Calculated properties

With r2SCAN+rVV10, we obtain for ordered Rb₀.₇₅K₀.₂₅Br (Pm-3m) a K-site V_zz of 0.00 ×10²¹ V/m².